Q: What does PET-OMat-S (machine-learned potential) give for LuInSn2 (P4/nmm) (+3% shear strain between [110] and [001])?
A: The strain energy E<sub>s</sub> is 1.129 meV atom⁻¹ and the shear stress σ<sub>s</sub> is 0.472 GPa.

Q: What does SevenNet-l3i5 (machine-learned potential) give for gamma′-Co<sub>4</sub>N (-1% [001] uniaxial strain)?
A: The strain energy E<sub>s</sub> is 0.427 meV atom⁻¹ and the uniaxial tensile stress (negative in compression) is -1.327 GPa.

Task: estimate the MACE-MPA-0 (machine-learned potential) result for MgHg3S4 (R3m) (-1% uniaxial strain along [1-100]).
Answer: strain energy E<sub>s</sub> 0.359 meV atom⁻¹ and uniaxial tensile stress (negative in compression) -0.434 GPa

Q: What does rev-vdW-DF2 give for monoclinic AuCl<sub>3</sub> (No. 14) (+2% (001) biaxial strain)?
A: The strain energy E<sub>s</sub> is 0.509 meV atom⁻¹ and the mean in-plane stress (negative in compression) is 0.244 GPa.

Task: estimate the PET-OMat-S (machine-learned potential) result for rhombohedral Ta<sub>2</sub>WB<sub>6</sub> (No. 166) (+1% [11-20] uniaxial strain).
Answer: strain energy E<sub>s</sub> 1.238 meV atom⁻¹ and uniaxial tensile stress (negative in compression) 4.420 GPa

Task: estimate the PET-OMat-S (machine-learned potential) result for tetragonal ordered HfIrCoIn<sub>0.5</sub>Ga<sub>0.5</sub> (No. 115) (+2% biaxial strain parallel to (001), zero out-of-plane strain).
Answer: strain energy E<sub>s</sub> 14.28 meV atom⁻¹ and mean in-plane stress (negative in compression) 6.941 GPa

Task: estimate the PET-OMat-S (machine-learned potential) result for B11 TiAu (No. 129) (-1% (001) biaxial strain).
Answer: strain energy E<sub>s</sub> 1.882 meV atom⁻¹ and mean in-plane stress (negative in compression) -1.756 GPa

Task: estimate the MS-PBEl result for trigonal Sr<sub>6</sub>Pt<sub>2</sub>Au (No. 162) (+2.4% biaxial strain parallel to (0001), zero out-of-plane strain).
Answer: strain energy E<sub>s</sub> 7.501 meV atom⁻¹ and mean in-plane stress (negative in compression) 1.270 GPa

Q: What does DFT (PBEsol) give for monoclinic ordered In<sub>0.8</sub>Ga<sub>0.2</sub>Sb<sub>0.4</sub>As<sub>0.6</sub> (No. 8) (-1% (100) biaxial strain)?
A: The strain energy E<sub>s</sub> is 2.227 meV atom⁻¹ and the mean in-plane stress (negative in compression) is -1.047 GPa.

Q: What does PET-OMat-S (machine-learned potential) give for rhombohedral Sr<sub>2</sub>Cu<sub>2</sub>Al (No. 166) (-2.4% (0001) biaxial strain)?
A: The strain energy E<sub>s</sub> is 12.92 meV atom⁻¹ and the mean in-plane stress (negative in compression) is -2.858 GPa.

Q: What does HISS give for φ-AgIn<sub>2</sub> (under uniaxial strain of +1.5% in the [001] direction, other dimensions fixed) (remark: doubtful: the k-mesh, or the interpolation on it, may be too coarse)?
A: The strain energy E<sub>s</sub> is 1.375 meV atom⁻¹ and the uniaxial tensile stress (negative in compression) is 1.027 GPa.

Q: What does Stillinger-Weber (force field) give for monoclinic ZnCdHg<sub>4</sub>S<sub>2</sub>Se<sub>4</sub> (No. 8) (+3% (100) biaxial strain)?
A: The strain energy E<sub>s</sub> is 13.74 meV atom⁻¹ and the mean in-plane stress (negative in compression) is 2.766 GPa.

Task: estimate the PET-OMAD-S (machine-learned potential) result for tetragonal La<sub>2</sub>NiGa<sub>10</sub> (No. 139) (+3% biaxial strain parallel to (100), zero out-of-plane strain).
Answer: strain energy E<sub>s</sub> 11.15 meV atom⁻¹ and mean in-plane stress (negative in compression) 2.914 GPa

Task: estimate the DFT (PBEsol) result for tetragonal HgTa<sub>2</sub>O<sub>6</sub> (No. 136) (-3% (001) biaxial strain).
Answer: strain energy E<sub>s</sub> 16.71 meV atom⁻¹ and mean in-plane stress (negative in compression) -6.694 GPa

Task: estimate the PET-OMat-S (machine-learned potential) result for orthorhombic Co<sub>5</sub>Ga<sub>6</sub> (No. 71) (+1% [100] uniaxial strain).
Answer: strain energy E<sub>s</sub> 0.787 meV atom⁻¹ and uniaxial tensile stress (negative in compression) 1.969 GPa

Q: What does PET-MAD-S 1.6 (machine-learned potential) give for Mo3Al2C (P4132) (-1.5% biaxial strain in the (110) plane)?
A: The strain energy E<sub>s</sub> is 8.084 meV atom⁻¹ and the mean in-plane stress (negative in compression) is -6.712 GPa.